{"formula": "monoclinic Ag2Al2SeS3", "sg": "No. 12", "xc": "PET-OMAD-S (machine-learned potential)", "volume per atom [A^3/atom]": 29.0}
{"formula": "monoclinic HfZrTiRuN4", "sg": "No. 10", "case": "+1.5% equibiaxial strain in (001)", "xc": "PBEsol", "volume per atom [A^3/atom]": 10.6}